crystal & space group & case & theory & remark & result \\
\hline
gas-phase dissociative electron attachment e⁻ + BMeCl2 → BMeCl + Cl⁻ & - & - & PBE0-D3(BJ)//ωB97X-D3(BJ) & not checked against measurements & minimum energy thermochemically required for the reaction at 0 K 1.62 eV \\
titanium disilicide & Fddd & Ga_Ti, rich conditions defined by equilibrium with the elemental solids or by vacancy formation energies falling to zero, other intermetallic or compound phases disregarded & optB86b-vdW on r2SCAN geometries & not checked against measurements & E_sol(Ga), Ti-rich, μ_Ga = E_bulk(Ga) 3.84 eV; E_sol(Ga), Si-rich, μ_Ga = E_bulk(Ga) 2.19 eV \\
cubic diamond (carbon) & - & Clᵢ, defect charge -1, carrier-phonon scattering not included & PBEsol (partly with r2SCAN force constants) + T-matrix and Boltzmann transport & the same calculation in r2SCAN missed its lab check on dopants that give free carriers; from a small supercell, whose images affect the defect strongly & defect density required to reduce the lattice thermal conductivity by 10% at room temperature 1.5e+18 cm^-3; defect density required to reduce the lattice thermal conductivity by 50% at room temperature 2.1e+19 cm^-3 \\
3C-SiC (F-43m) with Sb on 3.12% of the C sites (1.5×10²¹ cm⁻³) & - & periodic array of neutral dopants, at the undoped r2SCAN lattice, no spin-orbit coupling & HSE06 on r2SCAN geometries & this method missed its lab check & rigid-band electron optical effective mass of the undoped host at equal carrier density 0.362 m_e; unscreened plasma energy of the undoped host in the rigid-band approximation at the same electron concentration 2.40 eV \\
elemental ruthenium (112̄0) surface & P6₃/mmc & surface relaxed with 1×1 periodicity, 16.2 Å slab terminated at a 1.35 Å interplanar gap, Ru lying 1.25 Å inward of the highest surface atom & DFT-r2SCAN & r2SCAN probably overstates the clean faces' magnetism & outward displacement from the ideal bulk position 0.00 Å; magnitude of the lateral shift from the unrelaxed bulk position 0.03 Å; Bader effective charge Q -0.02 e; shortest Ru-Ru interatomic distance 2.603 Å; atomic magnetic moment 0.02 μB \\
amorphous In-Ga oxide (In:Ga = 2:1) & - & In atom (bonded to 6 O; 2.69 Å from the defect) at interstitial H (charge +1; as a hydroxyl; nearest metals Ga at 2.5 Å, Ga at 2.6 Å, In at 2.7 Å, In at 2.8 Å and In at 2.9 Å) & DFT-r2SCAN & not checked against measurements; a learned potential made the glass; without the cell's charged background, about 0.2 eV higher per unit of positive charge; with the core hole its sign may differ & ΔEB(In 1s, initial state) with respect to the pristine-film In average 0.34 eV; defect-induced initial-state shift in the In 1s binding energy of the same atom -0.16 eV \\
formation of MoH(SiH₃O)Cl₃ from MoOCl₃ and SiH₄ via gas-phase addition & - & - & PW6B95-D3(BJ)//ωB97X-D3(BJ) & not checked against measurements & enthalpy barrier at 298 K with respect to the free reactants on the doublet potential energy surface 62.2 kJ/mol \\
bare, unpassivated amorphous InGaZnO₄ & - & Si atom (bonded to 3 C and Cl) of intact adsorbed SiMe3Cl, adsorbed at an areal density of 0.86/nm² & PBEsol ΔSCF on r2SCAN+rVV10 geometries & not checked against measurements; one small patch, and a learned potential made the glass; at best metastable, as a reacted form is lower & Si 2p3/2 binding energy shift relative to Si bonded to 3 C and one Cl in gas-phase SiMe3Cl 0.45 eV \\
Ga-Zn-O in the amorphous phase (Ga:Zn at. ratio 5:1) & - & O atom (bonded to 3 Ga; 3.16 Å from the defect) (the higher in shift of 2 such) at interstitial H (charge +1; as a hydroxyl; nearest metals Ga at 2.5 Å, Ga at 2.5 Å, Zn at 2.6 Å, Zn at 2.9 Å and Ga at 3.1 Å) & DFT-r2SCAN & not checked against measurements; a learned potential made the glass; without the cell's charged background, about 0.2 eV higher per unit of positive charge; with the core hole its sign may differ & ΔEB(O 1s, initial state) with respect to the pristine-film O average 0.27 eV; defect-induced initial-state shift in the O 1s binding energy of the same atom 0.23 eV \\
surface reaction MoF₂(ads) + H(ads) → MoF(ads) + HF(ads) on Mo(110) & - & - & harmonic transition-state theory on optB88-vdW//rev-vdW-DF2 & the same calculation in rev-vdW-DF2 missed its lab check on barriers; a lower path, on which other bonds change too, may exist & base-10 logarithm of the per-site forward rate constant in s⁻¹ at 200 °C and unit coverages -10.8; base-10 logarithm of the per-site forward rate constant in s⁻¹ at 300 °C and unit coverages -6.4; base-10 logarithm of the per-site forward rate constant in s⁻¹ at 400 °C and unit coverages -3.3; 300 °C reverse rate constant per site at unit coverages, log10(k/s⁻¹) 9.4 \\
reaction AlCpCl2* → AlCpCl* + Cl* on Al-terminated Al3Ta(110) & - & - & harmonic transition-state theory on RPBE//rev-vdW-DF2 & - & log10 of the rate constant of the forward reaction in s⁻¹ at 200 °C 10.0; log10 of the rate constant of the forward reaction in s⁻¹ at 300 °C 10.6; log10 of the rate constant of the forward reaction in s⁻¹ at 400 °C 11.0; 300 °C reverse rate constant per site at unit coverages, log10(k/s⁻¹) 12.7; common logarithm of the reaction probability per molecule striking the surface from the gas at 300 °C 0.0 \\
Si(100)-(2×1) with two Cl atoms per dimer, one at each end & - & O atom (in C4H8O; bonded to C, and to Si of the surface) of reacted butanal (inserted into a surface Si-Si bond), adsorbed at an areal density of 0.85/nm² & r2SCAN ΔSCF on r2SCAN+rVV10 geometries & not checked against measurements; other products may be lower & core-level O 1s binding-energy shift (relative to O bonded to C in gaseous butanal) -1.05 eV; initial-state part of the O 1s shift (relative to O bonded to C in gaseous butanal) 1.59 eV; final-state (screening) part of the O 1s shift (relative to O bonded to C in gaseous butanal) -2.64 eV \\
gas-phase ion-pair formation e⁻ + CoCp(C2H4) → CoCp⁻ + C2H4⁺ + e⁻ & - & - & r2SCAN-D4//ωB97X-D3(BJ) & not checked against measurements; a structure keeps a stray imaginary mode & minimum energy thermochemically required for the reaction at 0 K 11.38 eV \\
alpha-quartz SiO2 & P3221 & Cd on Si's site, net spin 0 μB at charge 0 and 1 μB at charge -1 & DD-r2SCAN & it has rearranged away from the named sites & ΔQ (0/-1) 16.42 amu^½ Å; maximum ionic displacement between the 0 and -1 charge states 1.72 Å \\
P-substituted 2H-MoTe₂ (P63/mmc, 6.25% of the Te sublattice, 1.6×10²¹ dopants/cm³) & - & ordered uncharged dopants in a bulk layered crystal, r2SCAN+rVV10-optimized lattice of the undoped material, spin-orbit effects ignored & HSE06 on r2SCAN+rVV10 geometries & not checked against measurements; its carriers are neither clearly free nor bound; the valence band edge is ill-defined & calculated average in-gap impurity band energy relative to the VBM 0.25 eV; calculated offset from the valence band maximum to the bottom of the in-gap dopant band -0.08 eV; calculated high-energy edge of the impurity band in the forbidden gap, measured from the top of the valence band 0.82 eV; proportion of in-gap impurity band states occupied by electrons 50 %; proportion of the impurity-induced gap states residing on phosphorus 12 %; projection of the in-gap impurity band onto the atoms adjacent to P 48 % \\
hydroxylated (1̄11) surface of monoclinic HfO₂ with 2.3 terminal and 2.3 bridging OH groups per nm² & - & C atom (bonded to 3 H and C; one of 2 alike) of intact adsorbed AlMe2(OiPr), adsorbed at an areal density of 0.76/nm² & HSE06 ΔSCF on r2SCAN+rVV10 geometries & not checked against measurements & chemical shift of the C 1s binding energy against C with 3 H and one C as neighbours in the free AlMe2(OiPr) molecule -0.92 eV \\
polar orthorhombic (Pca21) Hf₀.₅Zr₀.₅O₂ with Eu on 6.25% of the cation sites and compensating vacancies on 1.56% of the O sites & - & no applied stress, one SQS realization with cell contents Hf₁₅Zr₁₅Eu₂O₆₃ & DFT-r2SCAN & not checked against measurements & cell length a 5.286 Å; lattice parameter b 5.072 Å; c-axis lattice parameter 5.111 Å \\
N dangling bond with three Ga back bonds close to the interface of Al₂O₃ on (0001) GaN & - & 1.1 Å into the GaN from interface 2, the N face, (000-1), of GaN against Al2O3, total charge 0, reaction: N-H + H′2 → N-H′ + HH′ & r2SCAN + harmonic transition-state theory & one path at one site in one model; only H's modes are counted, with one too many at the saddle; no tunnelling; not checked against measurements & H/D KIE for the forward step at 125 °C 2.7; H/D KIE for the forward step at 400 °C 1.7; reverse H/D kinetic isotope effect at 125 °C 2.7; reverse H/D kinetic isotope effect at 400 °C 1.7 \\
otherwise clean (2×1)-Si(001) with a lone P atom right below the active site & - & reaction SiH2Cl* → SiHCl* + H* (decomposition of an adsorbed fragment; the group's H moves to a surface Si atom that is three or more bonds from its site, and its Si atom bonds to a surface Si atom that is two bonds from its site) at the two atoms of one dimer (Si-SiH2Cl and Si-Cl), 2.36 nm² surface cell & transition-state theory on HSE06-D3(BJ)//r2SCAN+rVV10 & r2SCAN+rVV10 missed its lab check on barriers; a bare dimer is flat rather than buckled in some state; a spin crossing wasn't calculated; its electronic state is in doubt & log10(k/s⁻¹) at 400 °C 6.3; log10(k/s⁻¹) at 600 °C 7.8; log10(k/s⁻¹) at 800 °C 8.8; log10(k/s⁻¹) at 1000 °C 9.4 \\
amorphous In-Ga-Zn oxide (In:Ga:Zn = 2:2:1) & - & In atom (with a share of the trapped electrons; neighbours O at 2.13, 2.22 and 2.32 Å; nearest metal In at 2.77 Å; 4.4 Å from the defect) at interstitial H (charge -1; as a hydroxyl; nearest metals In at 2.5 Å, In at 2.7 Å, Ga at 2.8 Å, In at 2.8 Å and In at 2.9 Å) & DFT-r2SCAN & not checked against measurements; a learned potential made the glass; metals trap two of the electrons, and in HSE06 such forms are almost never as stable as charge +1; without the cell's charged background, about 0.2 eV higher per unit of positive charge; with the core hole its sign may differ & ΔEB(In 1s, initial state) with respect to the pristine-film In average 0.57 eV; defect-induced initial-state shift in the In 1s binding energy of the same atom -0.10 eV \\
P42/nmc tetragonal ZrO₂, Gd on 6.25% of cation sites, compensating O vacancies on 1.56% of O sites & - & epitaxially strained to the (001) plane of the polar phase at +2% biaxial strain, in its own lowest-energy orientation, single Zr₃₀Gd₂O₆₃ SQS & r2SCAN+rVV10 & the tetragonal cell is distorted, and is tetragonal only on average & volume/cation 35.55 Å^3; average in-plane normal stress, (σ1 + σ2)/2, tension positive 4.3 GPa \\
non-crystalline TiO₂ with 4.1 surface OH groups per square nanometer & - & reaction O-H* + Hf(NMe2)4 → O-Hf(NMe2)3* + HNMe2 (Hf(NMe2)4 = tetrakis(dimethylamido)hafnium) at a full inhibitor layer of trimethoxy(propyl)silane (bound by Si(nPr)(OMe)3 + H* → SiC5H13O2* + CH4O; 2.0 per nm²), 1.46 nm² surface unit cell, gas-phase pressure of 10 Pa & transition-state theory on r2SCAN+rVV10 & not checked against measurements; from a constrained structure, not a true saddle; one patch of a glass that a learned potential made; other bonds change too; the top may be a constrained point on the way into the layer; with estimated vibrations & Arrhenius activation energy referenced to the adsorbed state at 250 °C 0.71 eV; log10 of the first-order pre-exponential factor for reaction of the adsorbed species in s⁻¹ at 250 °C 9.2; base-10 logarithm of the unimolecular rate constant from the adsorbed state in s⁻¹ at 250 °C 2.4; log10 of the rate constant of the reverse reaction in s⁻¹ at 250 °C 0.4; log10 γ (γ = reaction probability per collision) at 250 °C -9.2 \\
the aqueous cleavage of the Si-O bond of Si(OH)3-OTi(OH)3 (a cluster model of a silicate of Ti) by water & - & 3 further explicit waters, in pure water, associative path & ωB97M-V/SMD//B3LYP-D4 & this method missed its lab check; the metal has fewer neighbors than in many solids, so may react far more easily than its film; the metal may hold too few waters; forms with a further bridge, which can be much lower, were left out & gas-phase electronic term ΔE‡_gas of the Gibbs energy of activation at 25 °C -20.9 kJ/mol; continuum solvation contribution to the Gibbs energy of activation at 25 °C 19.4 kJ/mol; ΔZPE term of the free-energy barrier ΔG‡ at 25 °C 16.4 kJ/mol; thermal enthalpy term in the activation free energy at 25 °C -6.5 kJ/mol; −TΔ‡S (25 °C) 59.3 kJ/mol \\
Zr on the Al site at the 180° domain boundary on the (101̄0) plane in wurtzite AlN & - & zigzag-type IDB*, defect charge state +1, defect coverage of one per 185 Å² of wall & r2SCAN on r2SCAN+rVV10 geometries & not checked against measurements; uncorrected for its images' field, which can attract the wall & binding energy between defect and domain wall, Eb > 0 for attraction 0.030 eV; energy difference between the two domains (absolute value) 0.000 eV \\